Computed values

When TiFePt3Ni3 [P-4m2] is calculated with MACE-MPA-0 (machine-learned potential), the bulk modulus is 222 GPa.
When In3As2Sb [Pm] is calculated with MACE-MPA-0+D3(BJ) (machine-learned potential), the bulk modulus is 50 GPa.
When TiSiC2 [P6_3mc] is calculated with PBEsol, the bulk modulus is 188 GPa.
When rock-salt tantalum(IV) carbide is calculated with r²SCAN, the bulk modulus is 340 GPa. In experiments on it, the bulk modulus is 330 GPa.